When tetragonal ordered Rb$_{0.5}$K$_{0.5}$Cl (P4/mmm) is calculated with PBE0, the calculated min. direct gap is 7.008 eV.